Simulation summary

At the r²SCAN level, YIr2In (Fm-3m) shows a mean atomic volume of 18.2 Å^3/atom.